{"formula": "K2TaNb5O16", "sg": "P1", "xc": "HSE06+BSE", "ground-state direct-exciton binding energy [eV]": 0.798, "refractive index at 589 nm including excitonic effects": 2.300}
{"formula": "orthorhombic AuPtBa₂", "sg": "Amm2", "case": "3 GPa", "xc": "GGA-PBEsol", "remark": "without LO-TO splitting", "highest Γ-point phonon frequency [cm-1]": 120}
{"formula": "BeMgZn2S4", "sg": "P-42m", "case": "-1.5% biaxial strain in the (100) plane", "xc": "MS1", "E_strain [meV per atom]": 3.145, "direction-averaged in-plane stress σip (positive for tension) [GPa]": -1.639}
{"formula": "orthorhombic Zn₆S₅Se", "sg": "Pmm2", "xc": "GGA-PBEsol", "remark": "without LO-TO splitting", "highest Γ-point phonon frequency [cm-1]": 336}
{"formula": "trigonal Ga₅InAs₆", "sg": "P31m", "xc": "HSE", "computed E_gap [eV]": 1.01}
{"formula": "monoclinic TlHg₂LiSe₂S₂", "sg": "C2", "xc": "GGA-PBEsol", "cell volume per atom [Å³/atom]": 26.0}
{"formula": "trigonal Ag₂CaSe₂", "sg": "P-3m1", "case": "with the lattice vectors of SrAg₂Se₂", "xc": "r²SCAN", "average nearest-neighbor distance ⟨dNN⟩ [Å]": 2.827, "average of the 6 shortest interatomic distances from the Ca site [Å]": 3.052}
{"formula": "AlB2P3", "sg": "P3m1", "case": "at 10 GPa", "xc": "GGA-PBEsol", "resistivity ρ at 300 K [uOhm cm]": 86.1}
{"formula": "triclinic HgAg₂GeTeSSe₂", "sg": "P1", "xc": "MACE-MPA-0 (machine-learned potential)", "polycrystalline transverse sound velocity [km s⁻¹]": 1.215, "Debye temperature from elastic wave velocities [K]": 133.8}
{"formula": "tetragonal SnGa₂MgN₄", "sg": "I-42m", "xc": "GGA-PBEsol", "remark": "doubtful", "ε∞ (isotropic average)": 6.400, "directionally averaged long-wavelength refractive index": 2.530}
{"formula": "monoclinic Ga₂ZnSe₂S₂", "sg": "C2", "xc": "PET-OMat-S+D3(BJ) (machine-learned potential)", "cell volume per atom [Å³/atom]": 22.0}
{"formula": "rhombohedral LuKTe₂", "sg": "R-3m", "xc": "PET-OMAD-S+D3(BJ) (machine-learned potential)", "arithmetic mean of the Voigt and Reuss shear moduli [GPa]": 18.07, "VRH-averaged elastic modulus E [GPa]": 46.36, "elastic stiffness coefficient c11 [GPa]": 58.71, "elastic stiffness coefficient c12 [GPa]": 22.82, "elastic stiffness coefficient c13 [GPa]": 26.42, "elastic stiffness coefficient c33 [GPa]": 51.71}